Calculated properties

With PBEsol, we obtain for a single W adatom on monolayer h-BN under 1.5% of biaxial tension (remark: the same calculation in r2SCAN+rVV10 missed its lab check on metal adatoms; a closer site of lower spin may have been missed; functionals disagree on its spin) an atomic adsorption energy with respect to the isolated atom (negative means binding) of -0.372 eV.

Calculations on Pt substituting for Si near the interface between SiO2 and Si(001) (3.6 angstroms inside the silicon from interface 1) with TASK (remark: one site in one model; shallow levels aren't counted) yield an equilibrium trap charge state with EF at Ev of Si of 0.00 e and a stable charge state with the Fermi level at the conduction band minimum of Si of -1 e.

Calculations on the etch step NF3(g) → F (on 1 C) + NF2 (near the surface, with no covalent bond to it) (NF3 breaking its N-F bond) on bare diamond(100), with symmetric dimers (2×1) (1.01 nm² cell) with transition-state theory on rev-vdW-DF2//r2SCAN+rVV10 (remark: not checked against measurements; its electronic state is in doubt; r2SCAN+rVV10's magnetism here may be an artefact) yield a log10 of the forward rate per vacant site (s⁻¹) from the gas at a reactant partial pressure of 1 Torr and 25 °C of 0.0, a log10 of the forward rate per vacant site (s⁻¹) from the gas at a reactant partial pressure of 1 Torr and 250 °C of 1.1, a log10 of the forward rate per vacant site (s⁻¹) from the gas at a reactant partial pressure of 1 Torr and 600 °C of 1.9, a log10(k/s⁻¹) for barrier crossing from the adsorbed state at 25 °C of 8.1 and a log10(k/s⁻¹) for barrier crossing from the adsorbed state at 250 °C of 9.8.

Calculations on an ordered monolayer of the amine C6H7N (R-NH2 → RNH2*, R = phenyl) on bare (-111) surface of the monoclinic polymorph of ZrO2 (coverage 2.25 molecules nm⁻², 1 per surface cell) with optB88-vdW on rev-vdW-DF2 geometries (remark: this kind of calculation missed its lab check; such changes were mostly too negative) yield a WF shift vs. uncoated substrate (flat-band vacuum-level step) of -1.14 eV.

Calculations on a V_Zn center in zincblende ZnS (total magnetic moment 1 μB for q = -1 and 0 μB for q = -2) with r2SCAN (remark: one charge is never the lowest (negative U); less sure for a partly filled level; such values missed their lab check) yield a Franck–Condon relaxation energy in charge state -1 after a vertical transition from charge state -2 of 0.14 eV, a Huang–Rhys factor on the q = -1 potential energy surface, starting from the q = -2 structure of 4.8, an effective vibrational energy ħΩ of the charge -1 state along the -1/-2 configuration coordinate of 18 meV, a Franck–Condon relaxation energy in charge state -2 after a vertical transition from charge state -1 of 0.15 eV, a Huang–Rhys factor on the q = -2 potential energy surface, starting from the q = -1 structure of 5.2 and an effective vibrational energy ħΩ of the charge -2 state along the -1/-2 configuration coordinate of 21 meV.

Calculations on a Zn atom (bonded to 3 O and 1 H; to 4 O without the defect; 1.84 Å from the defect) at an O vacancy with one H 2.4 Å away (charge -1; as H on metal; the missing O was bonded to 4 Zn; the metals nearest to the vacant site are Zn at 1.6 Å, Zn at 1.6 Å, Zn at 1.8 Å, Zn at 2.3 Å and Zn at 3.2 Å) in amorphous Ga-Zn oxide (Ga:Zn = 1:5) with HSE06 on r2SCAN geometries (remark: such values missed their lab check; a learned potential made the glass; the structure isn't a minimum in HSE06; it may ionize in a larger cell; metals trap two of the electrons, and in HSE06 such forms are almost never as stable as charge +1) yield a ⁶⁷Zn C_Q of -17.6 MHz.

With HSE06 on r2SCAN geometries, we obtain for an O atom (bonded to 3 Ga; 2.83 Å from the defect) at an O vacancy with one H 2.8 Å away (charge -1; as H on metal; the missing O was bonded to 3 Ga; the metals nearest to the vacant site are Ga at 1.5 Å, Ga at 1.7 Å, Ga at 2.2 Å, Ga at 3.2 Å and Ga at 3.3 Å) in amorphous ternary oxide containing indium and gallium in a mole ratio of 1 to 5 (remark: such values missed their lab check; a learned potential made the glass; metals trap two of the electrons, and in HSE06 such forms are almost never as stable as charge +1) a ¹⁷O quadrupole coupling C_Q (eQV_zz/h) of 5.43 MHz.

With r2SCAN, we obtain for an Ir_N center in TiN (Fm-3m) a q_Bader(Ir) of -1.43 e, a magnetic moment on the Ir atom of 0 μB, a trace of the relaxation volume tensor of 15.9 Å3 and a nearest Ir–Ti separation of 2.33 Å.

Calculations on Ir-on-Ir(211) thermal ALD with an Ir(EtCp)(1,3-cyclohexadiene) half-cycle followed by the H2O half-cycle (doses: 10 Pa for 2 s then 100 Pa for 10 s, with 5 s purges, chd: 1,3-cyclohexadiene) with a mean-field microkinetic model on optB88-vdW//rev-vdW-DF2 (worse than guessing on published processes) (remark: this model missed its lab check; every site acts as a step edge in the model; the precursor already loosens a ligand as it lands; the model has no sink for the precursor's carbon, so any that stays limits growth; near this end, growth that counts as self-limited may still rise with the dose; near this end, a gap in growth may be false, as a full layer can jam in the model) yield a T_low of the atomic layer deposition window, scanned from 50 to 400 °C of 350 °C.

With LAK on r2SCAN geometries, we obtain for a Ga atom (bonded to 4 O; 3.82 Å from the defect) at an O vacancy with one H 2.3 Å away (charge -1; as H on metal; the missing O was bonded to 4 In; the metals nearest to the vacant site are Ga at 1.6 Å, In at 2.2 Å, In at 2.3 Å, In at 2.6 Å and In at 3.7 Å) in amorphous ternary oxide containing indium and gallium in a mole ratio of 3 to 1 (remark: such values missed their lab check; a learned potential made the glass; it may ionize in a larger cell; metals trap two of the electrons, and in HSE06 such forms are almost never as stable as charge +1) a ⁷¹Ga QCC (C_Q) of 25.3 MHz.

With rev-vdW-DF2, we obtain for the band of the antisymmetric C-H stretch of CH3 bonded to C (2 modes per cell) at the reacting site after the step N-H* + Si(nPr)(OMe)3 → N-Si(nPr)(OMe)2* + MeOH on β-Si3N4(0001) surface terminated with 6.0 NH2 and 6.0 NH per nm² (cell area 1.5 nm²) (remark: such values missed their lab check in r2SCAN+rVV10; the product may have lower forms) an intensity-weighted harmonic frequency ΣI_iω_i/ΣI_i of 2992 cm^-1.

With LC-ωPBE-D3(BJ)/SMD//B3LYP-D4, we obtain for the aqueous cleavage of the Si-H bond of SiH(OH)2-H by HF (3 further explicit waters, etchant at 1 mol/L, associative path) (remark: this method missed its lab check) a relative Gibbs energy of the pre-reactive complex (25 °C, separated reactants as zero) of 19.4 kJ mol⁻¹, a Gibbs free energy of the first transition state (Si-F bond formation and 2 H transfers) relative to the separated reactants at 25 °C of 51.4 kJ mol⁻¹, a Gibbs energy of the addition intermediate at 25 °C measured from the isolated reactants of 44.6 kJ mol⁻¹, a ΔG(TS2, Si–H cleavage + H transfer) vs. separated reactants at 25 °C of 70.3 kJ mol⁻¹ and a relative Gibbs energy of the post-reaction complex (25 °C, separated reactants as zero) of -87.6 kJ mol⁻¹.